Calculated properties

compound & symmetry & method & remark & formation energy [eV atom⁻¹] \\
\hline
orthorhombic In2Ga2As3Sb & #42 & MS2 & doubtful: it includes the strain energy of another functional's geometry & -0.21 \\